Computed values

1. diamond cubic Si (space group Fd-3m), Pt on Si's site next to Sb on Si's site, net spin 1 μB at charge 0 and 0 μB at charge -1: DD-r²SCAN (remark: the spin is unsure; the carrier changes its orbital on the way; from an extrapolated curve; such barriers missed their lab check, and real ones can be far lower) classical thermal barrier for electron capture from the 1D configuration-coordinate model, starting charge state 0 0.02 eV, classical barrier for hole capture at charge state -1 (configuration-coordinate diagram) 1.19 eV